{"formula": "HgIn8", "sg": "#139", "xc": "r²SCAN", "electric field gradient (EFG) Vzz at mercury nuclei [×10²¹ V/m²]": 2.11, "ηQ(Hg)": 0.00, "Hg quadrupolar coupling constant CQ (absolute value) [MHz]": 19.7, "position of the highest-frequency peak in the mercury NQR spectrum [MHz]": 9.87}
{"formula": "TiRhPtIn", "sg": "#119", "xc": "r²SCAN", "electric field gradient (EFG) Vzz at platinum nuclei [×10²¹ V/m²]": -1.75, "ηQ(Pt)": 0.00}
{"formula": "ZrIrGe", "sg": "#62", "xc": "r²SCAN", "electric field gradient (EFG) Vzz at iridium nuclei [×10²¹ V/m²]": -8.26, "ηQ(Ir)": 0.69}
{"formula": "CaIr2O6", "sg": "Pnma", "xc": "r²SCAN", "electric field gradient (EFG) Vzz at iridium nuclei [×10²¹ V/m²]": -13.1, "ηQ(Ir)": 0.38}
{"formula": "Sr3LaAu4", "sg": "#229", "xc": "r²SCAN", "electric field gradient (EFG) Vzz at gold nuclei [×10²¹ V/m²]": -2.82}
{"formula": "Ti2Ni2Ir2GaAl", "sg": "P-4m2", "xc": "r²SCAN", "electric field gradient (EFG) Vzz at iridium nuclei [×10²¹ V/m²]": -9.02, "ηQ(Ir)": 0.27}
{"formula": "Nb12IrIn3", "sg": "#47", "xc": "r²SCAN", "electric field gradient (EFG) Vzz at iridium nuclei [×10²¹ V/m²]": 2.68, "ηQ(Ir)": 0.08, "Ir quadrupolar coupling constant CQ (absolute value) [MHz]": 52.8, "position of the highest-frequency peak in the iridium NQR spectrum [MHz]": 26.4}
{"formula": "FrAuCl4", "sg": "#15", "xc": "r²SCAN+rVV10", "electric field gradient (EFG) Vzz at gold nuclei [×10²¹ V/m²]": 3.80, "ηQ(Au)": 0.87, "Au quadrupolar coupling constant CQ (absolute value) [MHz]": 50.3, "position of the highest-frequency peak in the gold NQR spectrum [MHz]": 28.1}
{"formula": "La3AuSnS7", "sg": "#173", "xc": "r²SCAN", "electric field gradient (EFG) Vzz at gold nuclei [×10²¹ V/m²]": 38.7, "ηQ(Au)": 0.00}
{"formula": "Sr2LaAu6", "sg": "#191", "xc": "r²SCAN", "electric field gradient (EFG) Vzz at gold nuclei [×10²¹ V/m²]": 29.1, "ηQ(Au)": 0.20, "Au quadrupolar coupling constant CQ (absolute value) [MHz]": 385, "position of the highest-frequency peak in the gold NQR spectrum [MHz]": 194}
{"formula": "Sc11Ir4Al9", "sg": "#65", "xc": "r²SCAN", "electric field gradient (EFG) Vzz at iridium nuclei [×10²¹ V/m²]": 28.7, "ηQ(Ir)": 0.97, "Ir quadrupolar coupling constant CQ (absolute value) [MHz]": 566, "position of the highest-frequency peak in the iridium NQR spectrum [MHz]": 324}
{"formula": "Ba4SrAu", "sg": "P21/m", "xc": "r²SCAN", "electric field gradient (EFG) Vzz at gold nuclei [×10²¹ V/m²]": -14.2, "ηQ(Au)": 0.67}